Computed values

Task: estimate the PBEsol ΔSCF on r²SCAN+rVV10 geometries result for a surface Cu atom (bonded to 9 Cu, and to S of the adsorbate; 0.1 Å above the adsorbate-free surface's top heavy atom) beside intact adsorbed PhSH on clean Cu(111) (coverage 1.14 per nm²) (remark: its lab check passed, but had no case like this).
Answer: Cu 2p3/2 core-level binding energy (CLBE, Fermi-level reference, aligned to one measured peak) 932.78 eV and Cu 2p3/2 core-level shift with respect to the substrate line -0.03 eV